First-principles data

formula; functional; distance to the nearest Mo atom (at its lowest site) [Å]; height above the clean surface's outermost atom (at its lowest site) [Å]; Bader charge (at its lowest site) [e]; magnitude of its Hirshfeld spin moment (at its lowest site) [μB]
individual manganese atom adsorbed on the (110) surface of molybdenum under an equibiaxial compressive strain of 3%; r2SCAN+rVV10; 2.62; 2.11; 0.27; 4.39